Calculated properties

tetragonal Cu2MnSbS4 [I-42m, no. 121] by r²SCAN -> magnetic moment at the Cu site -0.04 μB, magnetic moment at the Mn site 4.00 μB, magnetic moment at the S site -0.07 μB
hexagonal Zr6MoTe2 [P-62m, no. 189] by r²SCAN -> magnetic moment at the Mo site 0.21 μB
tetragonal K3NpO2F5 [I4_1/a, no. 88] by r²SCAN -> magnetic moment at the Np site 0.80 μB, magnetic moment at the O site -0.04 μB
rhombohedral Na2MoCl6 [R-3, no. 148] by r2SCAN+U+rVV10 -> magnetic moment at the Mo site 1.46 μB
cubic AuCr4Se8 [F-43m, no. 216] by r²SCAN -> magnetic moment at the Au site -0.10 μB, magnetic moment at the Cr site 2.79 μB
tetragonal TiCo2Rh [P4/mmm, no. 123] by r²SCAN -> magnetic moment at the Ti site -0.38 μB, magnetic moment at the Co site 1.72 μB, magnetic moment at the Rh site 0.08 μB
monoclinic VFe3As4 [Pm, no. 6] by r²SCAN -> magnetic moment at the V site 1.01 μB
monoclinic Co5Ir [C2/m, no. 12] by r²SCAN -> magnetic moment at the Ir site 0.84 μB